cubic Ra2InNbO6 in Fm-3m was studied in DFT-r2SCAN, where its 5s orbital population per In atom (occupied states) equals 0.6, its occupied In 5s band centre relative to the VBM equals -5.15 eV, its 5p orbital population per In atom (occupied states) equals 0.8, its occupied In 5p band centre relative to the VBM equals -3.37 eV, its 4d orbital population per Nb atom (occupied states) equals 2.6 and its occupied Nb 4d band centre relative to the VBM equals -3.04 eV.
monoclinic Zr2CoCu in P21/m was studied in DFT-r2SCAN, where its 4d orbital population per Zr atom (occupied states) equals 3.2, its centroid of the occupied Zr 4d PDOS (E_F = 0) equals -2.05 eV, its 3d orbital population per Co atom (occupied states) equals 7.9, its centroid of the occupied Co 3d PDOS (E_F = 0) equals -1.87 eV, its 3d orbital population per Cu atom (occupied states) equals 9.6 and its centroid of the occupied Cu 3d PDOS (E_F = 0) equals -3.69 eV.